Computed values

Compound, Space group, System, Functional, Remark, Result
MgSc4CdAl2, R-3m, "In substituting for Mg, 1 in 4", optB88-vdW, -, density of states within about 0.4 eV of the Fermi level 0.679 states/eV per atom
TiTa2Co9, No. 123, -, DFT (r2SCAN), -, density of states within about 0.4 eV of the Fermi level 0.898 states/eV per atom
Sb2STe2, No. 12, "substitutional Bi impurity at the Te site (BiTe) (2-fold site), 12.5% Bi", PBE+D3(BJ), -, density of states within about 0.4 eV of the Fermi level 0.181 states/eV per atom
ordered TiMo0.5W0.5Si4, No. 21, -, DFT (PBE), -, density of states within about 0.4 eV of the Fermi level 0.362 states/eV per atom; energy of mixing from TiWSi4 and TiMoSi4 in the F222 structure -0.207 meV/atom
La2MnFeSi2, No. 115, -, DFT (PBEsol), -, density of states within about 0.4 eV of the Fermi level 0.924 states/eV per atom; spin polarisation near the Fermi level -38.20 %; largest spin moment on one atom 2.423 μB
SrPtSi, P213, "neutral Si vacancy, 24-atom cell", WC, -, density of states within about 0.4 eV of the Fermi level 0.414 states/eV per atom
Ge2SbGaTe5, No. 156, "neutral Sb on the Te site (SbTe) (next to 3 Ga), 36-atom cell", rev-vdW-DF2, -, density of states within about 0.4 eV of the Fermi level 0.340 states/eV per atom
IrCoNiAl3, P4mm, -, DFT (PBE), -, density of states within about 0.4 eV of the Fermi level 0.400 states/eV per atom; spin polarisation near the Fermi level 10.12 %; largest spin moment on one atom 0.478 μB
PdCo3Si8, No. 65, -, DFT (PBE), -, density of states within about 0.4 eV of the Fermi level 0.262 states/eV per atom
Zr3TiN4, P4/mmm, "C substituting for N (next to 1 Ti and 5 Zr), 1 in 16", DFT (PBEsol), -, density of states within about 0.4 eV of the Fermi level 0.359 states/eV per atom
ordered NbAs0.5P0.5, No. 44, "substitutional Se impurity at the As site (SeAs), 11.1% Se", revPBE, -, density of states within about 0.4 eV of the Fermi level 0.269 states/eV per atom
GaAlNAs, No. 156, -, PBE+D3(BJ), -, density of states within about 0.4 eV of the Fermi level 0.142 states/eV per atom
Hf3Zr2C2N3, No. 160, -, LAK, -, density of states within about 0.4 eV of the Fermi level 0.228 states/eV per atom
Ga4Al2N5P, No. 156, "neutral Ga vacancy (VGa) (site 4 of 4), 36-atom cell", DFT (PBE), doubtful, density of states within about 0.4 eV of the Fermi level 0.183 states/eV per atom
Ag3Cd, No. 194, "neutral Ag vacancy (VAg), 24-atom cell", DFT (r2SCAN), doubtful, density of states within about 0.4 eV of the Fermi level 0.316 states/eV per atom
copper indium diselenide, No. 160, "substitutional I impurity at the Se site (ISe) (next to 1 Cu and 3 In), 12.5% I", PBE+D3, -, density of states within about 0.4 eV of the Fermi level 0.277 states/eV per atom
TaWS2Se2, No. 156, "neutral S vacancy (VS) (next to 3 Ta), 24-atom cell", DFT (r2SCAN), doubtful, density of states within about 0.4 eV of the Fermi level 0.305 states/eV per atom
diamond-cubic germanium, -, -, rSCAN, -, density of states within about 0.4 eV of the Fermi level 0.017 states/eV per atom
RuBr3, P63/mcm, "neutral H interstitial, 24-atom cell", DFT (PBE), doubtful, density of states within about 0.4 eV of the Fermi level 0.482 states/eV per atom
MoRu2Ir2Al4, No. 156, -, MS2, -, density of states within about 0.4 eV of the Fermi level 0.716 states/eV per atom
NbWSe3Te, No. 156, "neutral Cu interstitial (Cu_i), 24-atom cell", rVV10, -, density of states within about 0.4 eV of the Fermi level 0.395 states/eV per atom
AuCuAl4, No. 67, -, DFT (PBE), -, density of states within about 0.4 eV of the Fermi level 0.342 states/eV per atom
Sc2Ta2GaAs, F222, "neutral Sc-on-Ga antisite, 36-atom cell", r2SCAN+D3(BJ), -, density of states within about 0.4 eV of the Fermi level 0.453 states/eV per atom
silver(II) oxide, No. 131, "substitutional Li impurity at the Ag site (LiAg), 25% Li", TPSS, "doubtful: the average over energy may be far from the value at the Fermi level itself, and can even change the other way", density of states within about 0.4 eV of the Fermi level 0.340 states/eV per atom
β-Ti3Au, -, "neutral H interstitial (H_i), 32-atom cell", DFT (LDA), -, density of states within about 0.4 eV of the Fermi level 1.079 states/eV per atom
ScTaH2, No. 47, under -0.75% of biaxial strain in the (001) plane ({001} on the underlying tetragonal axes), optB88-vdW, -, density of states within about 0.4 eV of the Fermi level 0.397 states/eV per atom
ordered PbGeSe0.5STe1.5, No. 8, -, DFT (PBEsol), -, density of states within about 0.4 eV of the Fermi level 0.396 states/eV per atom
ordered Sn0.2Ge0.8, No. 12, "neutral Sn on the Ge site (SnGe) (site 2 of 4), 30-atom cell", WC, -, density of states within about 0.4 eV of the Fermi level 0.052 states/eV per atom
HfMoC2, No. 164, "substitutional Zr impurity at the Hf site (ZrHf), 1 in 9", DFT (r2SCAN), -, density of states within about 0.4 eV of the Fermi level 0.338 states/eV per atom
CaGaN, No. 129, "substitutional Hf impurity at the Ca site (HfCa), 1 in 8", DFT (LDA), doubtful, density of states within about 0.4 eV of the Fermi level 0.114 states/eV per atom
SnMoSe4, P-6m2, -, r2SCAN+rVV10, -, density of states within about 0.4 eV of the Fermi level 0.244 states/eV per atom
Mo2CB, R-3m, "neutral B interstitial, 28-atom cell", DFT (r2SCAN), -, density of states within about 0.4 eV of the Fermi level 0.461 states/eV per atom